Compound	System	Method	Remark	Result
InGaZnO4 (amorphous, low density, 5.24 g/cm³)	O atom (bonded to 4 In; 3.46 Å from the defect) at an O vacancy (charge +2; the missing O was bonded to 1 In and 2 Zn; nearest metals Zn at 2.2 Å, In at 2.4 Å, Zn at 3.0 Å, Ga at 3.1 Å and Ga at 3.2 Å)	DFT-r2SCAN	such values missed their lab check; a learned potential made the glass	¹⁷O quadrupole coupling constant (C_Q) -2.75 MHz; η (EFG) 0.69
amorphous indium gallium zinc oxide with an atomic ratio of In:Ga:Zn = 5:1:3	O atom (bonded to 3 In and 1 Zn; 2.97 Å from the defect) at interstitial H (charge +1; as a hydroxyl; nearest metals Zn at 2.4 Å, In at 2.6 Å, Ga at 2.6 Å, In at 2.8 Å and In at 3.1 Å)	DFT-r2SCAN	such values missed their lab check; a learned potential made the glass	¹⁷O quadrupole coupling constant (C_Q) 2.25 MHz; η (EFG) 0.39
amorphous In-Ga-Zn oxide (In:Ga:Zn = 2:2:1)	O atom (bonded to 2 In and 1 Zn; 2.53 Å from the defect) at interstitial H (charge -1; as H on metal; nearest metals In at 1.9 Å, In at 2.0 Å, In at 2.2 Å, Zn at 2.9 Å and Ga at 3.2 Å)	LAK on r2SCAN geometries	such values missed their lab check; a learned potential made the glass; usually not the lowest form at this charge	¹⁷O quadrupole coupling constant (C_Q) 4.77 MHz
amorphous indium gallium zinc oxide with an atomic ratio of In:Ga:Zn = 1:3:2	O atom (bonded to 1 In and 2 Ga; 2.53 Å from the defect) at interstitial H (charge +1; as a hydroxyl; nearest metals Zn at 2.4 Å, Ga at 2.4 Å, In at 2.7 Å, Zn at 3.1 Å and In at 3.1 Å)	LAK on r2SCAN geometries	such values missed their lab check; a learned potential made the glass	¹⁷O quadrupole coupling constant (C_Q) 4.16 MHz
indium gallium oxide (amorphous, 1 In per 5 Ga)	O atom (bonded to 1 In and 2 Ga; 2.56 Å from the defect) at an O vacancy holding one H (charge +1; as H on metal; the missing O was bonded to 1 In and 3 Ga; nearest metals Ga at 2.0 Å, In at 2.3 Å, Ga at 2.4 Å, Ga at 2.9 Å and In at 3.6 Å)	HSE06 on r2SCAN geometries	such values missed their lab check; a learned potential made the glass	¹⁷O quadrupole coupling constant (C_Q) 5.49 MHz
amorphous indium gallium zinc oxide with an atomic ratio of In:Ga:Zn = 3:1:1	O atom (bonded to 3 In and 1 Ga; 3.84 Å from the defect) at an O vacancy holding one H (charge +1; as H on metal; the missing O was bonded to 2 In and 2 Zn; nearest metals Zn at 2.0 Å, In at 2.1 Å, In at 2.4 Å, Zn at 2.6 Å and Zn at 3.1 Å)	DFT-r2SCAN	such values missed their lab check; a learned potential made the glass	¹⁷O quadrupole coupling constant (C_Q) 3.20 MHz; η (EFG) 0.06
gallium zinc oxide (amorphous, 2 Ga per 1 Zn)	O atom (bonded to 1 Ga and 2 Zn; 3.62 Å from the defect) at interstitial H (charge -1; as H on metal; nearest metals Ga at 1.7 Å, Ga at 1.8 Å, Ga at 3.2 Å, Ga at 3.3 Å and Ga at 3.6 Å)	HSE06 on r2SCAN geometries	such values missed their lab check; a learned potential made the glass; usually not the lowest form at this charge; includes a lasting rearrangement of the glass	¹⁷O quadrupole coupling constant (C_Q) 5.07 MHz
indium zinc oxide (amorphous, 1 In per 1 Zn)	O atom (bonded to 2 In and 1 Zn; 3.70 Å from the defect) at interstitial H (charge -1; as H on metal; nearest metals Zn at 1.7 Å, Zn at 1.8 Å, In at 2.8 Å, Zn at 2.9 Å and Zn at 3.1 Å)	DFT-r2SCAN	such values missed their lab check; a learned potential made the glass; usually not the lowest form at this charge	¹⁷O quadrupole coupling constant (C_Q) 4.56 MHz; η (EFG) 0.38